r2SCAN run on SrVO2H (P4/mmm, tetragonal), Mn at the vanadium position (Mn_V), 1 out of 8 finished: substitution energy = 1.19 eV
r2SCAN run on Fe3Pt2Pd (P2/m, monoclinic) finished: density of states within about 0.2 eV of the Fermi level = 0.566 states/eV per atom, spin polarisation near the Fermi level = -50.71 %, largest spin moment on one atom = 3.203 μB
LDA run on PdPt3S4 (P42/m) finished: calculated gap between filled and empty levels = 0.183 eV
PBEsol run on CsRbSb2S4 (C2), (100) surface, 19.7 Å film finished: electron affinity = 2.85 eV
rSCAN run on CdAs2 (I4122), Hf substituting for Cd, 1 in 8 finished: calculated widest gap near the Fermi level = 0.217 eV, calculated gap between filled and empty levels = 0.000 eV; vs expt.: undoped CdAs2 (tetragonal, I4122): band gap 1.0 eV
r2SCAN run on BaOsBiO6 (P312, trigonal), neutral Cu interstitial defect (Cu_i), 27 atoms per supercell finished: largest shift of a host atom = 0.162 Å
SOGGA run on SrRhNiGa2 (I-4m2), Cu substituting for Rh, 1 in 5 (remark: doubtful: it includes the strain energy of another functional's geometry) finished: substitution energy = 1.13 eV
PBEsol run on CrAg3Se4 (P-43m) finished: bulk modulus = 24 GPa
PBEsol run on ordered Cs0.5K0.5CdP (P-3m1, trigonal), (11-20) surface plane, 6.6 Å thick film finished: calculated band gap = 0.63 eV
Stillinger-Weber (force field) run on CdHg4Te5 (I-4m2) finished: bulk modulus = 42 GPa
PBEsol+D3(BJ) run on MgHg3Te4 (R3m), (11-20) surface, 11.5 Å film (remark: doubtful: it includes the strain energy of another functional's geometry) finished: surface energy = 0.51 J/m2
r2SCAN run on In5SbP2S3 (Pmm2, orthorhombic) finished: formation energy = -0.47 eV/atom